First-principles data

| compound | symmetry | case | functional | result | expt. |
|---|---|---|---|---|---|
| rock-salt NpSb | - | - | HSE06 | density of states within about 0.4 eV of the Fermi energy 1.168 states/eV per atom; spin polarization around the Fermi energy 88.55 %; maximum local spin moment 3.640 Bohr magnetons | ordered moment 2.5 μB (for Np, 4.2 K) |
| orthorhombic Co6ScTi5 | Immm | neutral vacant titanium site (site 1 of 3), cell size N_atoms = 24 | PBEsol | density of states within about 0.4 eV of the Fermi energy 0.859 states/eV per atom; total magnetic moment per cell 0.000 Bohr magnetons; maximum local spin moment 0.000 Bohr magnetons | - |
| tetragonal AgIn2Nb | P4/mmm | neutral vacant silver site, cell size N_atoms = 32 | HSE06 | density of states within about 0.4 eV of the Fermi energy 0.255 states/eV per atom | - |
| TbAl2 | Fd-3m | - | r2SCAN | density of states within about 0.4 eV of the Fermi energy 1.594 states/eV per atom; spin polarization around the Fermi energy -74.21 %; maximum local spin moment 6.007 Bohr magnetons | - |